Compound; System; Functional; Result
gas-phase reaction SiMe3(NEt2) → SiMe2(NEt2) + Me; -; PBE0-D3(BJ); "Si-C distance to the leaving ligand in the reactant 1.878 Å; total Wiberg-Mayer bond order to the leaving ligand 0.84; relaxed force constant of the bond that breaks 275 N/m; Bader charge on the leaving ligand in the reactant -0.72 e; electronic dissociation energy to unrelaxed fragments 416 kJ/mol"
gas-phase reaction SiEt2 → SiEt + Et; -; PBE0-D3(BJ); "Si-C distance to the leaving ligand in the reactant 1.899 Å; total Wiberg-Mayer bond order to the leaving ligand 0.96; relaxed force constant of the bond that breaks 236 N/m; Bader charge on the leaving ligand in the reactant -0.71 e; electronic dissociation energy to unrelaxed fragments 331 kJ/mol"
gas-phase reaction Si(iPr)F3 → SiF3 + iPr; -; PBE0-D3(BJ); "Si-C distance to the leaving ligand in the reactant 1.842 Å; total Wiberg-Mayer bond order to the leaving ligand 0.83; relaxed force constant of the bond that breaks 311 N/m; Bader charge on the leaving ligand in the reactant -0.64 e; electronic dissociation energy to unrelaxed fragments 423 kJ/mol"
gas-phase reaction SiH3(dmp) → SiH3 + dmp; dmp: 3-dimethylaminopropyl; PBE0-D3(BJ); "Si-C distance to the leaving ligand in the reactant 1.890 Å; Si-N distance to the leaving ligand in the reactant 2.758 Å; total Wiberg-Mayer bond order to the leaving ligand 0.99; relaxed force constant of the bond that breaks 268 N/m; Bader charge on the leaving ligand in the reactant -0.65 e; electronic dissociation energy to unrelaxed fragments 415 kJ/mol"